Task: estimate the r2SCAN-D4//ωB97X-D3(BJ) result for the gas-phase dissociation TiCpBr → TiCp + Br (remark: not checked against measurements; a ground state's spin is unsure).
Answer: bond cleavage energy at 0 K 4.92 eV

Q: What does HSE06 give for interstitial Sc in diamond cubic Si in Fd-3m (charge +2, spin 1/2, about C3v symmetry, nucleus: Si with 4 Si at 2.35 Å, 5.97 Å from the atom with the most spin, mean of 3 alike) (remark: the isotropic part lacks core polarization)?
A: The weakest principal silicon-29 hyperfine coupling is -12.0 MHz, the intermediate-magnitude principal value of the ²⁹Si hyperfine tensor is -12.1 MHz and the ²⁹Si A-tensor eigenvalue of greatest magnitude is -13.7 MHz.

Task: estimate the r2SCAN+rVV10 result for tetragonal PbTiO3, 180° DW, (100) wall plane, V_Pb at the wall (pseudomorphic to SrTiO3, q = -2, defect coordinates (0, 0, 0) referred to the non-polar parent structure, defect coverage of one per 65 Å² of wall, planar wall displacement) (remark: not checked against measurements; uncorrected for its images' field, which can attract the wall).
Answer: barrier to the wall stepping through the defect in the more favourable direction 0.244 eV, barrier to the wall stepping through the defect in the less favorable direction 0.369 eV, maximum cumulative energy rise as the domain wall passes the defect, easier direction 0.508 eV and ΔE_barrier for the DW to pass the defect, overall, harder direction 0.509 eV

Q: What does HSE06 give for an adatom of In on free-standing monolayer 2H-MoTe2 (remark: such sites, shapes and spins missed their lab check)?
A: The In atom height h relative to the outer atomic plane of the sheet at charge 0 is 2.38 Å, the atomic charge of In by Bader partitioning, total charge 0 is 0.58 e, the nearest-neighbour In–Te distance in charge state -1 is 3.10 Å, the In atom height h relative to the outer atomic plane of the sheet at charge -1 is 2.25 Å and the atomic charge of In by Bader partitioning, total charge -1 is 0.53 e.